Calculated properties

r2SCAN-L gives monoclinic Rb₂K(CO₃)F (space group C2, #5) (element: F) a volume coefficient of the mean ¹⁹F magnetic shielding of 3.60 ppm per % and a largest ¹⁹F CSA span (Ω) of 22 ppm.